First-principles data

compound  space group  case  theory  ionisation energy calculated with HSE06 [eV]  electron affinity χ of the lowest-energy surface calculated with HSE06 [eV]
zircon-type ScVO4  I41/amd  (100) surface  HSE06, as a correction to r2SCAN+rVV10  8.97  4.80